Calculated properties

## YZrGe (P4/nmm)
vdW-DF3-opt2 results
mean atomic volume: 22.6 A^3/atom